Simulation summary

Task: estimate the transition-state theory on r2SCAN+rVV10 result for the reaction SiCl4(g) → SiCl3* + Cl* (dissociative adsorption) at the two atoms of one dimer (bare Ge and bare Ge) on 2×1-reconstructed Si(001), otherwise H-terminated (lateral cell area of 2.36 nm²) (remark: this method missed its lab check on barriers).
Answer: log10 k (s⁻¹) for barrier crossing from the adsorbed state, 800 °C 9.5 and log10 k (s⁻¹) for barrier crossing from the adsorbed state, 1000 °C 9.9

Q: What does RPBE//rev-vdW-DF2 give for Si* on Si-terminated Mo3Si(110) (lateral cell area: 1.35 nm²) (remark: not checked against measurements; at best metastable in rev-vdW-DF2)?
A: The average formation energy per adsorbed species at 20.7 per square nanometre, relative to SiH4 and H2 in the gas phase is 0.19 eV.

Q: What does HSE06 on r2SCAN+rVV10 geometries give for polar orthorhombic (Pca21) ZrO2 with In on 3.12% of the cation sites and Nb on 3.12% of the cation sites (zero stress, one Zr30InNbO64 special quasirandom structure (SQS)) (remark: not checked against measurements)?
A: The calculated Eg (counting any defect levels) is 4.66 eV.

Task: estimate the transition-state theory on rev-vdW-DF2//r2SCAN+rVV10 result for the reaction Hf(NMe2)4 → C8H23HfN4* + H* (by C-H scission; Hf(NMe2)4 = tetrakis(dimethylamido)hafnium) at a full inhibitor layer of chlorotrimethylsilane (bound by SiMe3Cl → SiC3H8Cl* + ½ H2; 1.9 per nm²), less one molecule per cell, on bare Ru(0001) surface (1.57 nm² supercell, gas pressure 10 Pa) (remark: not checked against measurements; the inhibitors move aside, over an unknown barrier; the reference layer relaxed to a lower form; with estimated vibrations).
Answer: Arrhenius Ea of the reaction from the adsorbed state at 250 °C 0.26 eV, log10(k/s⁻¹) from the adsorbed state at 250 °C 10.6, log10 of the reverse rate constant in s⁻¹ at 250 °C 5.9 and log10 of the probability of reaction per gas-surface collision at 250 °C 0.0